Computed values

| formula | system | functional | remark | net s spin on the atom (in its PAW sphere) [electrons] | net p spin on the atom (in its PAW sphere) [electrons] | net d spin on the atom (in its PAW sphere) [electrons] |
|---|---|---|---|---|---|---|
| amorphous InGaZnO4 | Zn atom (neighbours O at 1.86, 1.98 and 2.05 Å; nearest metal Ga at 2.76 Å; 1.9 Å from the defect) at an O vacancy (charge +1; the missing O was bonded to 2 Ga and 1 Zn; nearest metals Ga at 1.7 Å, Zn at 1.9 Å, In at 2.8 Å, Ga at 2.8 Å and In at 3.4 Å) | r²SCAN | a learned potential made the glass; this form is never the stable one in HSE06 | 0.027 | 0.042 | 0.023 |